Relaxed structures from a DFT study of Ge on Zr's site next to Hf on Zr's site in ZrO2 (P21/c)

They can include metastable forms, forms that only their symmetry keeps from distorting, and reference structures, such as a clean host or a free molecule. Many lattices were held, and may come from another functional. Learned potentials proposed many of the starting structures, and made any amorphous part.

A supercell with the defect (1 Ge, 1 Hf, 96 O and 46 Zr atoms, charge +1, net moment 1 μB), relaxed in HSE06:
144
Lattice="-4.2917 -10.4497 -5.2508 4.2917 -10.4497 5.2508 -11.1685 5.2249 5.2802" pbc="T T T"
Hf -3.357 -10.221 -3.671
O -4.93 -9.081 -2.791
O -4.497 -11.768 -2.473
O -4.505 -6.532 -2.469
O -2.583 -4.274 -1.858
O -2.616 -14.784 -1.832
O -7.757 -9.527 -1.832
O -2.614 -9.54 -1.826
Zr -6.072 -10.668 -1.498
Zr -6.06 -5.419 -1.486
Zr -3.809 -13.287 -1.089
Zr -8.965 -8.053 -1.081
Zr -3.814 -8.044 -1.091
O -2.106 -17.405 -0.781
O -2.098 -12.17 -0.786
O -7.269 -12.148 -0.759
O -12.39 -6.956 -0.775
O -7.258 -6.92 -0.768
O -2.116 -6.911 -0.779
O -5.379 -14.406 -0.11
O -0.215 -14.449 -0.122
O -10.531 -9.18 -0.103
O -5.371 -9.17 -0.126
O -0.239 -9.178 -0.129
O -10.544 -3.958 -0.105
O -0.214 -3.972 -0.14
O -5.327 -3.924 -0.133
O -4.93 -11.719 0.148
O -10.072 -6.494 0.147
O -4.933 -6.478 0.157
O -3.012 -3.474 0.748
O -3.041 -13.967 0.797
O -8.197 -8.743 0.803
O -3.044 -8.727 0.798
O -13.437 -3.498 0.813
O -8.186 -3.524 0.793
Zr -1.403 -18.03 1.146
Zr -6.5 -12.838 1.121
Zr -1.341 -12.842 1.109
Zr -11.634 -7.615 1.124
Zr -6.497 -7.61 1.127
Zr -1.338 -7.606 1.106
Zr -11.674 -2.396 1.111
Zr -6.482 -2.388 1.106
Zr -1.359 -2.373 1.132
Zr 0.899 -15.47 1.526
Zr -4.264 -15.442 1.535
Zr -9.401 -10.234 1.541
Zr -4.243 -10.223 1.537
Zr 0.887 -10.215 1.499
Zr -9.399 -4.998 1.543
Zr -4.236 -4.986 1.534
Zr 0.899 -5.002 1.523
Zr -4.25 0.222 1.538
O -2.52 -11.344 1.844
O -2.533 -6.108 1.841
O -7.683 -0.908 1.844
O -2.543 -16.569 1.862
O -7.696 -11.354 1.858
O -12.825 -6.108 1.875
O -7.697 -6.133 1.869
O -2.552 -0.913 1.874
O -5.815 -14.335 2.515
O -0.637 -14.308 2.515
O -10.969 -9.117 2.523
O -5.807 -9.106 2.514
O -0.614 -9.103 2.512
O -10.974 -3.878 2.518
O -5.805 -3.882 2.504
O -0.65 -3.868 2.507
O -5.806 1.345 2.516
O -5.364 -17.01 2.758
O -10.52 -11.819 2.774
O -5.36 -11.792 2.771
O -0.176 -11.775 2.757
O -10.506 -6.573 2.778
O -5.36 -6.555 2.793
O -0.207 -6.566 2.756
O -10.525 -1.334 2.764
O -5.352 -1.341 2.758
O -8.624 -14.761 3.414
O -3.475 -14.761 3.418
O -8.636 -9.554 3.437
O 1.745 -9.566 3.404
O -3.467 -9.538 3.421
O -8.637 -4.323 3.431
O -3.457 -4.293 3.399
O -8.622 0.884 3.424
Zr -6.925 -15.907 3.743
Zr -12.078 -10.688 3.745
Zr -6.94 -10.688 3.75
Zr -1.769 -10.67 3.741
Zr -1.769 -5.449 3.738
Zr -6.916 -0.226 3.74
Zr -12.067 -5.451 3.76
Zr -6.938 -5.449 3.757
Zr -12.071 -0.22 3.757
Zr 0.529 -13.241 4.127
Zr -9.811 2.369 4.146
Zr -9.866 -13.354 4.158
Zr -4.681 -13.285 4.167
Zr -9.829 -8.07 4.174
Zr -4.683 -8.067 4.172
Zr 0.493 -8.072 4.154
Zr -9.834 -2.826 4.163
Zr -4.679 -2.836 4.165
O -8.15 -12.193 4.471
O -2.965 -12.155 4.475
O 2.423 -12.019 4.464
O -8.133 -6.932 4.51
O -2.98 -6.919 4.483
O -8.124 -1.714 4.469
O -11.36 -14.866 4.994
O -6.246 -9.191 5.143
O -1.087 -9.179 5.131
O -6.242 -3.962 5.138
O -10.973 -11.814 5.419
O -5.81 -11.735 5.395
O -0.607 -11.715 5.374
O -10.938 -6.502 5.407
O -0.627 -6.502 5.383
O -10.943 -1.278 5.403
O -5.793 -1.273 5.39
O -5.808 -6.516 5.47
O -10.67 3.764 5.639
O -3.9 -8.753 6.046
O 1.242 -8.743 6.04
O -9.079 -3.506 6.05
O -9.073 -8.731 6.074
O -3.915 -3.53 6.05
O -9.074 1.731 6.067
Zr -7.38 -7.621 6.404
Zr -2.205 -7.615 6.363
Zr -7.37 -2.392 6.364
Zr -5.1 -10.241 6.779
Zr -5.125 -4.997 6.811
O -8.564 -11.348 7.11
O -3.44 -6.158 7.124
O -8.54 -6.073 7.147
O -8.559 -0.894 7.105
O -6.64 -9.08 7.757
O -6.743 -3.901 7.762
O -6.365 -6.472 8.213
Ge -7.898 -5.388 8.811
